initially bare C-type (bixbyite) Y2O3(111) after 2-for-1 substitution of Cl for O at 0.5 O sites per square nanometer, simulation cell with a 1.94 nm² cross-section parallel to the surface / r2SCAN+rVV10 / valence band maximum of the slab's upper half relative to vacuum -6.13 eV / E_CBM − E_vac for the slab's top half -2.25 eV
4H-SiC(0001), with one H on each top Si atom, after adsorbing 2.0 H per nm², simulation cell with a 0.98 nm² cross-section parallel to the surface / r2SCAN+rVV10 (remark: a rebuilt layer, which a real surface needn't reach; on the hexagonally stacked one of this polytype's two terraces; this method missed its lab check on level shifts) / valence band maximum of the slab's upper half relative to vacuum -6.35 eV / E_CBM − E_vac for the slab's top half -3.28 eV
rearranged form of bare monoclinic HfO2(001), after replacing 0.9 O per nm² by S, simulation cell with a 1.05 nm² cross-section parallel to the surface / HSE06//r2SCAN+rVV10 / valence band maximum of the slab's upper half relative to vacuum -7.71 eV / E_CBM − E_vac for the slab's top half -3.04 eV
Si0.5Ge0.5(100)-(2×1) surface, each dimer atom capped by one H, simulation cell with a 1.23 nm² cross-section parallel to the surface / r2SCAN+rVV10 (remark: one random arrangement of the alloy) / valence band maximum of the slab's upper half relative to vacuum -5.04 eV / E_CBM − E_vac for the slab's top half -3.58 eV
initially bare InP(110), after adsorbing 5.4 Cl per nm², 1.47 nm² cell / HSE06//r2SCAN+rVV10 (remark: a rebuilt layer, which a real surface needn't reach; r2SCAN+rVV10 missed its lab check on level shifts) / valence band maximum of the slab's upper half relative to vacuum -7.24 eV / E_CBM − E_vac for the slab's top half -5.36 eV
initially bare rutile TiO2(110), after replacing 7.8 O per nm² by 2 F each, 1.15 nm² cell / r2SCAN+rVV10 (remark: a rebuilt layer, which a real surface needn't reach; sensitive to the slab's thickness) / valence band maximum of the slab's upper half relative to vacuum -9.08 eV / E_CBM − E_vac for the slab's top half -6.46 eV
β-Si3N4(0001) with 6.0 NH2 and 6.0 NH per nm², after replacing 6.0 NH2 per nm² by Br, 1.50 nm² cell / r2SCAN+rVV10 / valence band maximum of the slab's upper half relative to vacuum -6.43 eV / E_CBM − E_vac for the slab's top half -1.38 eV
fluorinated bixbyite In2O3(111), with 3.4 bridging F per nm², after replacing 0.6 O per nm² by 2 F each, 1.78 nm² cell / r2SCAN+rVV10 / valence band maximum of the slab's upper half relative to vacuum -7.30 eV / E_CBM − E_vac for the slab's top half -5.51 eV
rearranged clean β-Ga2O3(010) following O → 2 Cl substitution at 5.1 sites/nm², simulation cell with a 1.37 nm² cross-section parallel to the surface / r2SCAN+rVV10 (remark: a rebuilt layer, which a real surface needn't reach) / valence band maximum of the slab's upper half relative to vacuum -8.14 eV / E_CBM − E_vac for the slab's top half -4.40 eV
Si(110), H-capped at every top Si atom, with Br in place of 2.4 H per nm², simulation cell with a 1.25 nm² cross-section parallel to the surface / r2SCAN+rVV10 (remark: this method missed its lab check on level shifts) / valence band maximum of the slab's upper half relative to vacuum -5.28 eV / E_CBM − E_vac for the slab's top half -4.06 eV
GaN (0001) face bearing H2O on one in four first-layer Ga atoms and OH on all the others, once it has adsorbed 3.8 HF/nm², simulation cell with a 1.05 nm² cross-section parallel to the surface / HSE06//r2SCAN+rVV10 (remark: a rebuilt layer, which a real surface needn't reach; the polar slab has an unscreened field; the starting surface has a lower form) / valence band maximum of the slab's upper half relative to vacuum -7.54 eV / E_CBM − E_vac for the slab's top half -3.58 eV
InGaZnO4 (amorphous, initially clean) + 3.4 H(ads) per nm², simulation cell with a 1.16 nm² cross-section parallel to the surface / r2SCAN+rVV10 (remark: a rebuilt layer, which a real surface needn't reach; one patch of a glass that a learned potential made) / valence band maximum of the slab's upper half relative to vacuum -5.70 eV / E_CBM − E_vac for the slab's top half -4.46 eV
hydroxyl-terminated MgO(111) slab with 13.1 bridging OH per nm², modified by substituting Cl for 3.3 OH per nm², simulation cell with a 0.92 nm² cross-section parallel to the surface / r2SCAN+rVV10 / valence band maximum of the slab's upper half relative to vacuum -6.06 eV / E_CBM − E_vac for the slab's top half -0.88 eV
reorganized amorphous SiO2 surface with OH termination after HCl adsorption to a coverage of 4.1 nm⁻², simulation cell with a 1.45 nm² cross-section parallel to the surface / r2SCAN+rVV10 (remark: a rebuilt layer, which a real surface needn't reach; one patch of a glass that a learned potential made) / valence band maximum of the slab's upper half relative to vacuum -7.99 eV / E_CBM − E_vac for the slab's top half -2.11 eV
AlN(10-10), bare before modification, with each of 2.2 N per nm² replaced by 3 Cl, simulation cell with a 0.93 nm² cross-section parallel to the surface / r2SCAN+rVV10 / valence band maximum of the slab's upper half relative to vacuum -7.23 eV / E_CBM − E_vac for the slab's top half -3.13 eV
a rearranged form of amorphous Al2O3 with OH, after replacing 0.9 OH per nm² by F, 1.11 nm² cell / HSE06//r2SCAN+rVV10 (remark: one patch of a glass that a learned potential made) / valence band maximum of the slab's upper half relative to vacuum -6.89 eV / E_CBM − E_vac for the slab's top half -1.60 eV